Calculated properties

We ran r²SCAN+rVV10 on the band of the symmetric C-H stretch of CH3 bonded to Si (the lower in wavenumber of 2 such; one mode per cell) at the reacting site after the step O-H* + HfCl4 → O-HfCl3* + HCl on α-cristobalite SiO2(101) with 2.4 OSiMe3 and 2.4 OH per nm² (1.6 nm² cell) (remark: not checked against measurements; one of several forms of this termination; the product may have lower forms) and found that its IIR per cell (E ⊥ surface) is 0.3 km/mol.
We ran r²SCAN+rVV10 on the band of the Si-H stretch of SiH bonded to three Si (2 modes per cell) beside the reacting site before the step SiH2Cl2(g) → SiH2Cl* + Cl* (at two bonded surface atoms (bare Si and bare Ge)) on otherwise hydrogen-terminated Si(110) surface (cell area 1.3 nm²) (remark: not checked against measurements) and found that its IIR per cell (E ⊥ surface) is 26 km/mol.